Simulation summary

Task: estimate the PBEsol ΔSCF on r²SCAN+rVV10 geometries result for a C atom (bonded to 3 H and N; one of 2 alike) of intact adsorbed HNMe2 on bare Ge(100) in the p(2×2) buckled-dimer reconstruction (surface coverage 0.78 nm⁻²).
Answer: core-level C 1s binding energy (from the vacuum level of the adsorbate-free surface, calibrated to one measured line) 291.00 eV

Task: estimate the PBEsol ΔSCF on r²SCAN+rVV10 geometries result for a C atom (in a molecule with no bond to the surface; bonded to 3 H and C; one of 3 alike) of intact adsorbed B(OEt)3 on OH-terminated α-cristobalite SiO<sub>2</sub>(101) bearing 4.9 single Si–OH groups per square nanometer (surface coverage 0.61 nm⁻²) (remark: its lab check passed, but had no case like this).
Answer: core-level C 1s binding energy (from the vacuum level of the adsorbate-free surface, calibrated to one measured line) 290.70 eV

Q: What does PBEsol ΔSCF on r²SCAN+rVV10 geometries give for a C atom (in C5H4; bonded to H and 2 C, and to Ir of the surface; C-C 1.48 to 1.49 Å, C-surface Ir 2.08 Å; one of 2 alike) of the adsorbed product of the step C5H5* → C5H4* + H* (earlier: Cp is adsorbed alone) on bare Ir(111) (coverage 0.98 per nm²) (remark: its lab check passed, but had no case like this; the product may have lower forms)?
A: The core-level C 1s binding energy (from the Fermi level, calibrated to one measured line) is 283.99 eV.

Task: estimate the RPBE ΔSCF on r²SCAN+rVV10 geometries result for a C atom (in C7H9; bonded to 3 H and C) of the adsorbed product of the step Ru(EtCp)2 → Ru(EtCp)* + EtCp* on bare Ru(0001) (coverage 0.99 per nm²) (remark: its lab check passed, but had no case like this; the product may have lower forms).
Answer: core-level C 1s binding energy (from the Fermi level, calibrated to one measured line) 284.95 eV